Within optB88-vdW, Mo<sub>3</sub>S<sub>5</sub>Te (P3m1) (remark: doubtful: it includes the strain energy of another functional's geometry) is found to have a formation energy of -0.71 eV per atom. C<sub>8</sub>H<sub>10</sub>N<sub>2</sub> (P2<sub>1</sub>/c) was studied in r²SCAN+D3(BJ), where its lowest optical phonon at the zone centre (negative if imaginary) equals 48.03 cm⁻¹. Rb<sub>2</sub>MgCdF<sub>6</sub> (Fm-3m) (-2% biaxial strain parallel to (001)) was studied in HSE06, where its calculated smallest direct gap equals 7.337 eV, its energy relative to the unstrained cell equals 6.009 meV/atom and its mean in-plane stress, positive in tension equals -2.986 GPa. MgSc<sub>3</sub>C (Cmmm) was studied in BEEF-vdW (remark: doubtful: the average over energy may be far from the value at the Fermi level itself, and can even change the other way), where its density of states within about 0.2 eV of the Fermi level equals 1.202 states/eV per atom. Within r²SCAN, Mn<sub>4</sub>Pd<sub>5</sub> (I4/mmm) (using the Mn<sub>4</sub>Co<sub>5</sub> cell parameters) is found to have a density of states within about 0.2 eV of the Fermi level of 1.030 states/eV per atom. La<sub>2</sub>IrIn<sub>8</sub> (P4/mmm) was studied in r²SCAN, where its calculated band gap equals 0.00 eV. Sc<sub>2</sub>FeAl<sub>4</sub>Ge<sub>2</sub> (I4/mmm) was studied in PBEsol, where its volume equals 16.7 Å³ per atom. IrRh<sub>7</sub> (Fm-3m) was studied in BLYP, where its volume equals 14.9 Å³ per atom. Cd<sub>3</sub>ZnS<sub>3</sub>Se (Amm2) was studied in LDA, where its hole mass (harmonic mean over directions) equals 0.228 m_e. Within r²SCAN, In4CuO7 (C2/m) is found to have a shortest distance from In to its first shell of neighbours of 2.050 Å and a longest distance from In to its first shell of neighbours of 2.461 Å. TaWNiAl (F-43m) was studied in LDA, where its calculated band gap equals 0.00 eV. Within MACE-MPA-0 (machine-learned potential), Mn<sub>2</sub>Fe<sub>3</sub>Al<sub>3</sub> (Pmmm) (remark: doubtful: it relaxed to a cell whose proportions differ from the given one's by over 8%) is found to have a volume of 12.4 Å³ per atom. Within MACE-MPA-0 (machine-learned potential), AuHg<sub>2</sub>GaTe<sub>4</sub> (I-4) is found to have a shear modulus (Hill average) of 13.05 GPa, a Young's modulus (Hill average) of 35.10 GPa, an elastic constant C11 of 48.02 GPa, an elastic constant C12 of 32.74 GPa, an elastic constant C13 of 32.65 GPa and an elastic constant C33 of 47.10 GPa. Within r²SCAN+D3(BJ), C<sub>7</sub>H<sub>9</sub>NO<sub>2</sub>S (P1) (biaxially strained by +1.5% in the (100) plane, cell otherwise fixed) (remark: doubtful) is found to have an electron effective mass of 2.56 electron masses. InAg<sub>2</sub>SnBi (C2/m) was studied in r²SCAN, where its volume equals 25.3 Å³ per atom. Within PBEsol, BaLaMn2S5 (P4/mmm) (-0.75% biaxial strain in the (001) plane) is found to have a strain normal to the (001) plane of 0.496 %. Within r²SCAN+D3(BJ), C12Cl8N4Se2 (C2/m) is found to have a mean distance from the Se site to its first shell of neighbours of 1.898 Å. cubic CsMnCl<sub>3</sub> (+1.5% biaxial strain parallel to (001)) was studied in r²SCAN, where its magnetic moment equals 0.00 μB per atom. Within BLYP, CaTiIrAl (F-43m) is found to have a calculated band gap of 0.71 eV. TlPbGeO<sub>3</sub>F (P-6m2) was studied in PBEsol, where its volume equals 19.5 Å³ per atom. Within PBEsol, NiCu10Al3 (P3m1) (at 8 GPa) is found to have a volume of 11.5 Å³ per atom. Ga<sub>5</sub>N<sub>2</sub>P<sub>2</sub>As (Imm2) (+2% axial strain in the [010] direction) was studied in MACE-MPA-0 (machine-learned potential), where its energy relative to the unstrained cell equals 2.273 meV/atom and its uniaxial stress, positive in tension equals 2.115 GPa. Within r²SCAN, BaPtIrGa<sub>2</sub> (I-4m2) is found to have a formation energy of -0.73 eV per atom. Ag<sub>2</sub>CuIn<sub>2</sub> (C2/m) was studied in PBEsol, where its formation energy equals 0.02 eV per atom. Fe<sub>5</sub>WSi<sub>4</sub> (P4/mmm) was studied in PBEsol+DMFT, where its largest lasting moment of a d shell in the paramagnet equals 0.133 μB, its largest instantaneous moment of a d shell equals 1.639 μB and its mass enhancement of the quasiparticles equals 1.228. Within HSE06+D3, C<sub>4</sub>H<sub>10</sub>N<sub>2</sub>O<sub>4</sub> (P2<sub>1</sub>2<sub>1</sub>2<sub>1</sub>) is found to have an electron effective mass of 2.96 electron masses. Within TPSS, MgLaIrGe2 (I-4m2) (+1.2% uniaxial strain along [001]) is found to have a calculated band gap of 0.00 eV. TiPd<sub>2</sub> (I4/mmm) (+3% [100] uniaxial strain, lateral dimensions fixed) was studied in MACE-MPA-0 (machine-learned potential), where its energy relative to the unstrained cell equals 7.002 meV/atom and its uniaxial stress, positive in tension equals 4.720 GPa. Within LDA, VS (Pnma) (-0.8% biaxial strain in the (010) plane) is found to have a density of states within about 0.2 eV of the Fermi level of 0.928 states/eV per atom. Within HSE06+D3, C<sub>19</sub>H<sub>14</sub>F<sub>6</sub>N<sub>2</sub> (P-1) (under an applied pressure of 0.5 GPa) is found to have a longest distance from C to its first shell of neighbours of 1.508 Å and a change in volume of -4.159 %. Within r²SCAN, chalcopyrite CdSnAs<sub>2</sub> is found to have a volume of 28.4 Å³ per atom. W<sub>3</sub>CrB<sub>4</sub> (Imm2) (+1.5% axial strain in the [100] direction) was studied in PBEsol, where its density of states within about 0.2 eV of the Fermi level equals 0.458 states/eV per atom, its energy relative to the unstrained cell equals 2.916 meV/atom and its uniaxial stress, positive in tension equals 6.359 GPa.